First-principles data

Task: estimate the DFT (r2SCAN) result for the cesium protactinium fluoride CsPaF<sub>6</sub> (space group R-3).
Answer: calculated lowest direct bandgap 4.88 eV and calculated band gap with SOC 4.58 eV

Task: estimate the hybrid DFT (HSE06) result for the lead gallium chloride PbGaCl<sub>3</sub> (space group C2/m).
Answer: calculated lowest direct bandgap 3.77 eV, calculated band gap with SOC 3.12 eV and calculated direct band gap with SOC 3.24 eV

Task: estimate the hybrid DFT (HSE06) result for Sr(OH)I·4H<sub>2</sub>O (space group P-1).
Answer: calculated lowest direct bandgap 4.62 eV, calculated band gap with SOC 4.46 eV and calculated direct band gap with SOC 4.46 eV

Task: estimate the r2SCAN+rVV10 result for K2TlSmI6 (space group R3) (remark: 4f levels left out).
Answer: calculated lowest direct bandgap 3.37 eV, calculated band gap with SOC 3.01 eV and calculated direct band gap with SOC 3.09 eV

Task: estimate the GW (G₀W₀@r2SCAN) result for sulvanite-type Cu<sub>3</sub>NbTe<sub>4</sub>.
Answer: calculated lowest direct bandgap 1.96 eV, quasiparticle weight at the valence band maximum 0.74, spectral weight of the quasiparticle peak at the CBM 0.74, calculated band gap with SOC 1.43 eV and calculated direct band gap with SOC 1.96 eV

Q: What does r2SCAN+U+rVV10 give for the copper nickel bromide Cu<sub>3</sub>NiBr<sub>8</sub> (space group C2/m)?
A: The calculated lowest direct bandgap is 0.50 eV.

Q: What does hybrid DFT (HSE06) give for ScOBr (scandium oxybromide) (space group Pmmn)?
A: The calculated lowest direct bandgap is 4.90 eV and the calculated band gap with SOC is 4.79 eV.

Q: What does hybrid DFT (HSE06) give for Cd<sub>2</sub>(C<sub>4</sub>O<sub>4</sub>)(OH)<sub>2</sub> (space group Pbca)?
A: The calculated lowest direct bandgap is 3.70 eV and the calculated band gap with SOC is 3.54 eV.

Task: estimate the hybrid DFT (HSE06) result for the francium potassium tantalum telluride FrK<sub>2</sub>TaTe<sub>4</sub> (space group I-42m).
Answer: calculated lowest direct bandgap 1.91 eV, calculated band gap with SOC 1.79 eV and calculated direct band gap with SOC 1.79 eV

Q: What does hybrid DFT (HSE06) give for the cobalt tantalum tungsten oxide CoTaWO<sub>6</sub> (space group P4<sub>2</sub>nm)?
A: The calculated lowest direct bandgap is 1.65 eV.

Task: estimate the hybrid DFT (HSE06) result for ZnTa2O6 (space group Pbcn).
Answer: calculated lowest direct bandgap 4.73 eV, calculated band gap with SOC 4.61 eV and calculated direct band gap with SOC 4.67 eV
Experimentally, it has a band gap of 4.36 eV.

Q: What does hybrid DFT (HSE06) give for Na4WO2N2 (space group P-1)?
A: The calculated lowest direct bandgap is 3.33 eV, the calculated band gap with SOC is 3.26 eV and the calculated direct band gap with SOC is 3.33 eV.

Task: estimate the hybrid DFT (HSE06) result for Ba2P2O7 (space group Pnma).
Answer: calculated lowest direct bandgap 6.97 eV and calculated band gap with SOC 6.97 eV

Task: estimate the hybrid DFT (HSE06) result for the cesium rubidium cobalt bromide CsRbCo<sub>2</sub>Br<sub>8</sub> (space group P-1).
Answer: calculated lowest direct bandgap 2.22 eV

Task: estimate the hybrid DFT (HSE06) result for Ba2 Br2 Hg1 O2 (space group C2/m).
Answer: calculated lowest direct bandgap 5.21 eV, calculated band gap with SOC 4.88 eV and calculated direct band gap with SOC 5.14 eV

Task: estimate the hybrid DFT (HSE06) result for the potassium cerium yttrium telluride K<sub>2</sub>CeYTe<sub>4</sub> (space group P2/m).
Answer: calculated lowest direct bandgap 2.08 eV

Q: What does hybrid DFT (HSE06) give for C<sub>12</sub>H<sub>6</sub>N<sub>18</sub>ORb<sub>2</sub> (space group C2/c)?
A: The calculated lowest direct bandgap is 4.68 eV and the calculated band gap with SOC is 4.68 eV.

Task: estimate the DFT (r2SCAN) result for Gd1 O2 Te1 Y1 (space group I4mm).
Answer: calculated lowest direct bandgap 1.91 eV and calculated band gap with SOC 1.56 eV

Q: What does hybrid DFT (HSE06) give for the potassium erbium yttrium sulfide K<sub>3</sub>Er<sub>2</sub>YS<sub>6</sub> (space group C2/m) (remark: 4f levels left out)?
A: The calculated lowest direct bandgap is 3.71 eV.

Task: estimate the hybrid DFT (HSE06) result for Cs1 H1 I1 (space group Immm).
Answer: calculated lowest direct bandgap 5.14 eV, calculated band gap with SOC 4.79 eV and calculated direct band gap with SOC 4.82 eV

Q: What does hybrid DFT (HSE06) give for Mo1 S4 Se4 W3 (space group P3m1)?
A: The calculated lowest direct bandgap is 0.85 eV, the calculated band gap with SOC is 0.61 eV and the calculated direct band gap with SOC is 0.61 eV.

Task: estimate the hybrid DFT (HSE06) result for the strontium manganese americium oxide Sr<sub>2</sub>MnAmO<sub>6</sub> (space group Fm-3m).
Answer: calculated lowest direct bandgap 2.32 eV

Q: What does hybrid DFT (HSE06) give for C<sub>12</sub>H<sub>17</sub>N<sub>3</sub>O<sub>2</sub>S (space group Pc)?
A: The calculated lowest direct bandgap is 4.46 eV and the calculated band gap with SOC is 4.46 eV.

Task: estimate the r2SCAN+U result for Co1 Mn2 O12 P3 (space group P-1).
Answer: calculated lowest direct bandgap 0.94 eV

Q: What does hybrid DFT (HSE06) give for the lithium tantalum oxide Li<sub>2</sub>TaO<sub>3</sub> (space group Fddd)?
A: The calculated lowest direct bandgap is 1.82 eV, the calculated band gap with SOC is 1.52 eV and the calculated direct band gap with SOC is 1.82 eV.

Q: What does hybrid DFT (HSE06) give for Cl2 Cu1 Fe1 I2 (space group P1)?
A: The calculated lowest direct bandgap is 1.93 eV and the calculated band gap with SOC is 1.78 eV.

Task: estimate the hybrid DFT (HSE06) result for the cesium protactinium vanadium oxide CsPaV<sub>2</sub>O<sub>8</sub> (space group P-3m1).
Answer: calculated lowest direct bandgap 4.80 eV, calculated band gap with SOC 4.69 eV and calculated direct band gap with SOC 4.72 eV

Q: What does hybrid DFT (HSE06) give for the rhodium technetium oxide RhTc<sub>2</sub>O<sub>8</sub> (space group C2/m)?
A: The calculated lowest direct bandgap is 0.32 eV.

Task: estimate the r2SCAN+U result for the rubidium plutonium fluoride RbPu<sub>3</sub>F<sub>10</sub> (space group C2/m).
Answer: calculated lowest direct bandgap 1.70 eV and calculated band gap with SOC 1.56 eV

Task: estimate the hybrid DFT (HSE06) result for C<sub>13</sub>H<sub>23</sub>N<sub>3</sub>O<sub>3</sub> (space group P1).
Answer: calculated lowest direct bandgap 6.20 eV and calculated band gap with SOC 6.12 eV

Q: What does hybrid DFT (HSE06) give for NaV2AsO8 (space group C2/m)?
A: The calculated lowest direct bandgap is 4.33 eV and the calculated band gap with SOC is 3.99 eV.

Q: What does GW (G₀W₀@r2SCAN) give for As1 Be1 P1 Si1 (space group Cc)?
A: The calculated lowest direct bandgap is 1.98 eV, the quasiparticle weight at the valence band maximum is 0.79, the spectral weight of the quasiparticle peak at the CBM is 0.80, the calculated band gap with SOC is 1.93 eV and the calculated direct band gap with SOC is 1.93 eV.